Calculated properties

r2SCAN+rVV10//rev-vdW-DF2 run on H transfer from adsorbed NH3 to adsorbed acac, giving Hacac* + NH2*, on Pt(111), Hacac: acetylacetone (enol), acac: acetylacetonate (remark: not checked against measurements) finished: Δ_rE for separately adsorbed species = 0.26 eV
HSE06 on r2SCAN geometries run on amorphous multicomponent oxide with In, Ga and Zn cations in a mole ratio of 5:1:3, Zn atom (bonded to 4 O; 3.45 Å from the defect) at an O vacancy holding one H (charge +1; as H on metal; the missing O was bonded to 2 In, 1 Ga and 1 Zn; nearest metals In at 2.0 Å, In at 2.2 Å, Zn at 2.5 Å, Ga at 2.8 Å and Zn at 3.6 Å) (remark: such values missed their lab check; a learned potential made the glass; the structure isn't a minimum in HSE06) finished: ⁶⁷Zn quadrupole coupling constant (C_Q) = 17.2 MHz
ωB97M-V//ωB97X-D3(BJ) run on gas-phase dissociation S(OH)(OiPr)⁻ (rearranged) → S(OiPr)⁻ + OH (remark: not checked against measurements) finished: energy change on dissociation at 0 K = 2.64 eV
rev-vdW-DF2 run on an adlayer of N(CH3)3 on Ir(111), 1.03 nm² cell finished: WF at 1.0 per nm² = 4.41 eV, adsorbate Bader charge, averaged over the adlayer, at 1.0 adsorbates/nm² = 0.20 e, WF at 1.9 per nm² = 3.59 eV, adsorbate Bader charge, averaged over the adlayer, at 1.9 adsorbates/nm² = 0.14 e, WF at 2.9 per nm² = 3.13 eV, adsorbate Bader charge, averaged over the adlayer, at 2.9 adsorbates/nm² = 0.10 e
HSE06 hybrid DFT run on zincblende aluminium arsenide (No. 216), C-vacancy pair (C_As–v_As), global-minimum configuration found for each charge state (remark: the pair may not be bound; not checked against measurements) finished: shift of the defect formation energy on -1.5% hydrostatic volume change, q = -2, Fermi level pinned at the valence band maximum = -374 meV, shift of the defect formation energy on +1.5% hydrostatic volume change, q = -2, Fermi level pinned at the valence band maximum = 344 meV, change in defect formation energy at -2% biaxial strain in the (001) plane, most favorable orientation, charge state -2, Fermi level at the VBM = -1082 meV, change in defect formation energy at +2% biaxial strain in the (001) plane, most favorable orientation, charge state -2, Fermi level at the VBM = 20 meV, strain-induced shift in formation energy for the lowest-energy defect orientation, uniaxial stress along [110], -1% strain, q = -2, E_F = E_VBM = -346 meV, strain-induced shift in formation energy for the lowest-energy defect orientation, uniaxial stress along [110], +1% strain, q = -2, E_F = E_VBM = -3 meV
HSE06 hybrid DFT run on c-indium sesquioxide, Sb atom occupying an In lattice site, S6 site of the In sublattice, net charge +2 finished: nearest-neighbor Sb–O distance (6 O atoms) = 2.00 Å, force constant k of the Sb–O stretch (6 nearest O atoms) = 9.4 eV/Å²
r2SCAN meta-GGA run on ferroelectric lithium metaniobate (No. 161), Zr atom occupying a Nb lattice site finished: shortest Zr–O bond length, q = +3 = 1.95 Å, off-center displacement of Zr (charge state +3) = 0.33 Å
RPBE on rescaled rev-vdW-DF2 geometries run on substitutional Sn (Ru site, 2.2 Å deep) in Ru/Si-terminated RuSi(110) (CsCl prototype) (remark: the same calculation in rev-vdW-DF2 missed its lab check on pure metals; metastable, as a structure with a displaced host atom lies over 1 eV lower) finished: impurity formation energy E_form for Sn in place of Ru, relative to the elemental solids α-Sn and Ru = 3.88 eV, segregation energy relative to the equivalent site 4.2 Å below the surface (negative if this site is favored) = -0.98 eV
r2SCAN meta-GGA run on m-hafnium dioxide, N-S pair (N_O–S_O), +1 charge state, on the oxygen site with 3 hafnium neighbors between 2.04 and 2.14 Å finished: Bader partial charge q on one oxygen atom lying 4.7 Å from the defect center = -1.34 e, Bader partial charge q on one oxygen atom lying 5.2 Å from the defect center = -1.33 e, Bader partial charge q on one hafnium atom lying 5.4 Å from the defect center = 2.66 e
scalar-relativistic r2SCAN run on an isolated pair of neutral Be and Zn atoms, lowest electronic state found finished: highest occupied molecular orbital energy at a separation of 0.8 Å = -5.05 eV, highest occupied molecular orbital energy at a separation of 0.9 Å = -4.88 eV, highest occupied molecular orbital energy at a separation of 1 Å = -4.72 eV, highest occupied molecular orbital energy at a separation of 1.1 Å = -4.79 eV, highest occupied molecular orbital energy at a separation of 1.2 Å = -4.72 eV, highest occupied molecular orbital energy at a separation of 1.3 Å = -4.53 eV
r2SCAN meta-GGA run on amorphous multicomponent oxide with In, Ga and Zn cations in a mole ratio of 3:2:1, O atom (bonded to 2 Ga and 1 Zn; 3.29 Å from the defect) at interstitial H (charge -1; as a hydroxyl; nearest metals Zn at 2.6 Å, Ga at 2.6 Å, In at 2.8 Å, Ga at 2.9 Å and Zn at 3.3 Å) (remark: such values missed their lab check; a learned potential made the glass; metals trap two of the electrons, and in HSE06 such forms are almost never as stable as charge +1; includes a lasting rearrangement of the glass) finished: C_Q(¹⁷O) = -4.27 MHz, electric-field-gradient (EFG) asymmetry η = 0.84
r2SCAN-D4//ωB97X-D3(BJ) run on gas-phase dissociative electron attachment e⁻ + ZrMe3 → ZrMe2⁻ + CH3 (remark: not checked against measurements) finished: thermochemical reaction threshold ΔE(0 K) = 2.42 eV